DFT results

Q: What does GGA-PBEsol give for monoclinic Na2Sb2SeS3 (space group Pm) (remark: doubtful)?
A: The hole conductivity effective mass (directional harmonic mean) is 0.688 m_0.

Task: estimate the GGA-PBEsol result for a trigonal Al2Cu3Ag(11-20) slab (space group P3m1) (film thickness 5.5 Å) (remark: doubtful: this method may have relaxed the cell to another structure than the given one).
Answer: E_vac − E_F 4.19 eV

Task: estimate the GGA-PBEsol result for a tin dopant on a tellurium site (next to 2 Cu and 2 Ge) in monoclinic Cu2GeTe3 (copper germanium telluride) (space group Cm) (on 1 of 15 sublattice sites).
Answer: average DOS within approximately ±0.4 eV of the Fermi level 0.269 states/eV per atom

Task: estimate the SOGGA result for tetragonal AlAg2Y3 (space group P4/mmm).
Answer: average DOS within approximately ±0.2 eV of the Fermi level 0.674 states/eV per atom

Q: What does r²SCAN give for a hexagonal InZnHf4C2(11-20) slab (space group P-6m2) (film thickness 4.9 Å)?
A: The calculated bandgap energy is 0.00 eV.

Task: estimate the HSE result for a cadmium dopant on a silicon site in tetragonal Ba3SiO5 (tribarium silicate) (space group I4/mcm) (on 1 of 4 sublattice sites).
Answer: energy of substitution 11.09 eV

Task: estimate the GGA-PBEsol result for a trigonal WTaN(10-10) slab (space group P31m) (film thickness 4.5 Å).
Answer: E_vac − E_F 3.97 eV

Q: What does r²SCAN give for a thin film exposing the (100) face of InCaN (film thickness ~11 Å, plane indexed on the ordered lattice, Hg replacing the outermost In atoms)?
A: The average DOS within approximately ±0.2 eV of the Fermi level is 0.426 states/eV per atom.

Task: estimate the OFR2 result for a neutral zirconium-on-aluminum antisite defect in trigonal Al3Cu2PdZr3 (space group P31m) (supercell size: 27 atoms, reference: pure elements) (remark: doubtful: it includes the strain energy of another functional's geometry).
Answer: energy of formation 1.99 eV

Q: What does r²SCAN give for a neutral vacant strontium site in rhombohedral SrBaPBr (space group R3m) (supercell of 28 atoms)?
A: The total magnetic moment per cell is 2 μB and the largest local spin magnetic moment μ_spin is 0.238 μB.

Task: estimate the r2SCAN+D3(BJ) result for a germanium dopant on an arsenic site (site 2 of 2) in a sheet of As2O3 (arsenic(III) oxide) (on 1 of 8 sublattice sites).
Answer: total magnetic moment per cell 1 μB and largest local spin magnetic moment μ_spin 0.145 μB

Q: What does GGA-PBEsol give for monoclinic Co8Si3Ge (space group Pm)?
A: The average bond length from Si to its 10 closest atoms is 2.386 Å and the average bond length from Ge to its 10 closest atoms is 2.410 Å.

Task: estimate the r²SCAN result for a manganese dopant on a palladium site (site 2 of 3) in monoclinic Bi2Pd3S2 (space group C2/m) (on 1 of 12 sublattice sites).
Answer: lattice parameter a 11.86 Å, unit-cell edge length b 8.415 Å, lattice parameter c 8.305 Å, mean dopant–neighbour distance over the 2 closest atoms 2.281 Å and atomic volume change ΔΩ/Ω_0 -0.069 %

Q: What does mBEEF give for a 2D slab of monoclinic Hf3S2Se2Te2 (space group C2) (2 ML)?
A: The electron effective mass is 0.38 m_0.

Task: estimate the HSE result for a copper dopant on a zinc site (6-fold site) in orthorhombic Zn2NiO4 (space group Imma) (on 1 of 8 sublattice sites) (remark: doubtful: the run may have ended in a false, metastable or unconverged electronic or spin state).
Answer: average DOS within approximately ±0.4 eV of the Fermi level 0.213 states/eV per atom

Task: estimate the HSE result for monoclinic Al2GaP3 (space group Cc).
Answer: average bond length from Ga to its 4 closest atoms 2.369 Å

Q: What does r2SCAN+rVV10 give for a neutral gallium-on-arsenic antisite defect (site 2 of 6) in triclinic Ga4In3PAs6 (space group P1) (supercell size: 28 atoms, reference: pure elements)?
A: The energy of formation is 2.14 eV.

Task: estimate the r²SCAN result for the (11-20) surface of Pt2AgB (space group R3m) (6.0 Å film).
Answer: E_vac − E_F 5.02 eV

Q: What does r²SCAN give for a cadmium dopant on a scandium site in rhombohedral GaSc3O6 (space group R-3) (on 1 of 12 sublattice sites)?
A: The lattice parameter a is 8.803 Å, the lattice parameter c is 10.27 Å, the mean dopant–neighbour distance over the 6 closest atoms is 2.244 Å and the atomic volume change ΔΩ/Ω_0 is 1.079 %.

Q: What does DFT-LDA give for a magnesium dopant on an indium site in tetragonal AlGa2InAs4 (space group P-42m) (on 1 of 4 sublattice sites) (remark: doubtful: it includes the strain energy of another functional's geometry)?
A: The energy of substitution is 0.05 eV.

Q: What does r2SCAN+rVV10 give for a copper dopant on a calcium site in rhombohedral MnCaF6 (space group R-3) (on 1 of 4 sublattice sites)?
A: The total magnetic moment per cell is 13 μB and the largest local spin magnetic moment μ_spin is 2.561 μB.

Q: What does GGA-PBEsol give for a hexagonal PtZrGe(11-20) slab (space group P63mc) (film thickness 4.3 Å)?
A: The average DOS within approximately ±0.2 eV of the Fermi level is 0.529 states/eV per atom.

Task: estimate the r²SCAN result for tetragonal Sn2Pb2SSe3 (space group P4mm).
Answer: lattice parameter a 4.280 Å and lattice parameter c 12.22 Å

Q: What does r2SCAN+D3(BJ) give for a 2D slab of monoclinic ReMo2S4Se2 (space group Cm) (1 monolayer)?
A: The energy of cleavage is 0.43 J m-2.

Q: What does r²SCAN give for a lanthanum dopant on a titanium site in Cu3Au-type Pt3Ti (on 1 of 8 sublattice sites)?
A: The lattice parameter a is 3.959 Å, the mean dopant–neighbour distance over the 12 closest atoms is 2.917 Å and the atomic volume change ΔΩ/Ω_0 is 2.957 %.

Task: estimate the SOGGA result for monoclinic ZnHg2Cd2S5 (space group Cm) (remark: doubtful: it includes the strain energy of another functional's geometry).
Answer: formation enthalpy -0.44 eV/atom

Task: estimate the r²SCAN result for an iron dopant on a germanium site (4-fold site) in tetragonal Ge3N4 (germanium nitride) (space group I41/amd) (on 1 of 12 sublattice sites).
Answer: lattice parameter a 5.822 Å, lattice parameter c 8.253 Å, mean dopant–neighbour distance over the 4 closest atoms 1.922 Å and atomic volume change ΔΩ/Ω_0 0.620 %

Q: What does HSE give for a neutral In vacancy (next to 2 In and 10 Ti) in Ti5In3 (space group Cmmm) (32-atom cell)?
A: The average DOS within approximately ±0.4 eV of the Fermi level is 0.808 states/eV per atom.

Task: estimate the GGA-PBEsol result for a tellurium dopant on a sulfur site (4-fold site) in rhombohedral Zr5S8 (space group R-3m) (on 1 of 32 sublattice sites).
Answer: energy of substitution 1.76 eV

Q: What does PET-OMat-S (machine-learned potential) give for Te substituting for Cu in Ca2CuO3 (space group Immm) (1 in 5)?
A: The energy of substitution is 1.33 eV.

Q: What does HSE give for a neutral vacant platinum site (site 6 of 7) in orthorhombic Ag3Pt13 (space group Amm2) (supercell of 32 atoms)?
A: The average DOS within approximately ±0.4 eV of the Fermi level is 0.836 states/eV per atom.

Q: What does HSE give for monoclinic AuCaSrP (space group Cm)?
A: The formation enthalpy is -0.90 eV/atom.